Calculated properties

* trigonal SrPbMgH6 (P3m1), on the lattice of BaSrMgH6: PET-MAD-S 1.6 (machine-learned potential) elastic constant C44 9.82 GPa, Poisson's ratio (Hill average) 0.300, longitudinal speed of sound in a polycrystal 2.929 km/s, transverse speed of sound in a polycrystal 1.565 km/s, elastic Debye temperature 220.5 K
* Mg4Ta2Ni3Pd3 (P4/mmm), on the lattice of Mg4Ta2Pd3Pt3: PET-OMat-S (machine-learned potential) elastic constant C44 59.80 GPa, Poisson's ratio (Hill average) 0.319, longitudinal speed of sound in a polycrystal 3.817 km/s, transverse speed of sound in a polycrystal 1.968 km/s, elastic Debye temperature 259.4 K